DFT results

| Formula | Symmetry | Method | Static refractive index n(0) | High-frequency dielectric constant ε∞ | Real refractive index (589 nm) | Long-wavelength birefringence | Refractive-index anisotropy at 589 nm | Abbe's number |
|---|---|---|---|---|---|---|---|---|
| C4H10BrNO | P21/c | r²SCAN+rVV10 shifted to the HSE06 gap | 1.65 | 2.71 | 1.67 | 0.028 | 0.030 | 49 |